Q: What does r2SCAN give for Ag₂SiS₃ (space group Cmc2₁)?
A: The avg. on-site spring constant k of Ag is 43 N/m, the avg. on-site spring constant k of Si is 275 N/m and the avg. on-site spring constant k of S is 155 N/m.

Q: What does r2SCAN give for Ba(PF₆)F (space group P-1)?
A: The avg. on-site spring constant k of Ba is 97 N/m, the avg. on-site spring constant k of P is 870 N/m and the avg. on-site spring constant k of F is 206 N/m.

Task: estimate the r2SCAN result for LaBS₃ (space group P2₁/m).
Answer: avg. on-site spring constant k of La 87 N/m, avg. on-site spring constant k of B 307 N/m and avg. on-site spring constant k of S 162 N/m

Q: What does r2SCAN give for monoclinic K₂AgF₄?
A: The avg. on-site spring constant k of K is 51 N/m, the avg. on-site spring constant k of Ag is 223 N/m and the avg. on-site spring constant k of F is 74 N/m.

Task: estimate the r²SCAN+rVV10 result for ZnWO₄ (space group C2/c).
Answer: avg. on-site spring constant k of Zn 160 N/m, avg. on-site spring constant k of W 823 N/m and avg. on-site spring constant k of O 275 N/m

Task: estimate the r2SCAN result for BaNd2ZnO5 (space group I4/mcm).
Answer: avg. on-site spring constant k of Ba 95 N/m, avg. on-site spring constant k of Nd 219 N/m, avg. on-site spring constant k of Zn 204 N/m and avg. on-site spring constant k of O 140 N/m

Q: What does r²SCAN+U give for Zn2Ni3O8 (space group P63mc)?
A: The avg. on-site spring constant k of Zn is 181 N/m, the avg. on-site spring constant k of Ni is 555 N/m and the avg. on-site spring constant k of O is 258 N/m.

Task: estimate the r2SCAN result for Cs₂CdV₂O₆Cl₂ (space group Cm).
Answer: avg. on-site spring constant k of Cs 28 N/m, avg. on-site spring constant k of Cd 100 N/m, avg. on-site spring constant k of V 804 N/m, avg. on-site spring constant k of O 259 N/m and avg. on-site spring constant k of Cl 38 N/m

Task: estimate the r2SCAN result for BiNbO₄ (space group C2/c).
Answer: avg. on-site spring constant k of Bi 143 N/m, avg. on-site spring constant k of Nb 533 N/m and avg. on-site spring constant k of O 183 N/m

Q: What does r2SCAN give for Ag₄TeSe₅ (space group I4/m)?
A: The avg. on-site spring constant k of Ag is 55 N/m, the avg. on-site spring constant k of Te is 110 N/m and the avg. on-site spring constant k of Se is 59 N/m.

Q: What does r2SCAN give for HfCuSiAs (space group P4/nmm)?
A: The avg. on-site spring constant k of Hf is 194 N/m, the avg. on-site spring constant k of Cu is 80 N/m, the avg. on-site spring constant k of Si is 147 N/m and the avg. on-site spring constant k of As is 170 N/m.

Task: estimate the r²SCAN+U result for Ba5Y8Mn4O21 (space group I4/m).
Answer: avg. on-site spring constant k of Ba 94 N/m, avg. on-site spring constant k of Y 236 N/m, avg. on-site spring constant k of Mn 196 N/m and avg. on-site spring constant k of O 136 N/m